wurtzite aluminium nitride, oxygen incorporated on the nitrogen sublattice paired with zirconium incorporated on the aluminum sublattice, charge 0, spin 1, about Cs symmetry / PBEsol on HSE06 geometries (remark: the ground state is unsure) / total spin-up minus spin-down population of the Al atoms 0.50 electrons / total spin-up minus spin-down population of the N atoms 0.42 electrons / total spin-up minus spin-down population of the O atoms 0.12 electrons / total spin-up minus spin-down population of the Zr atoms 0.96 electrons
α-aluminum(III) oxide in R3̄c, nickel incorporated on the aluminum sublattice, charge -2, spin 1/2, about C1 symmetry / r2SCAN on HSE06 geometries / total spin-up minus spin-down population of the Al atoms 0.00 electrons / total spin-up minus spin-down population of the Ni atoms 0.93 electrons / total spin-up minus spin-down population of the O atoms 0.07 electrons